Task: estimate the HISS result for H_i point defect near the interface of a-La2O3 on a-SiO2 (4.2 Å from interface 1 in a-SiO2, bonded to 1 O for q = +1 and to 1 Si for q = -1) (remark: one site in one model; shallow levels aren't counted; its depth differs with its charge).
Answer: lowest-formation-energy charge state with the Fermi level at the valence band edge of amorphous La2O3 1 e and stable charge state at the CBM of amorphous La2O3 -1 e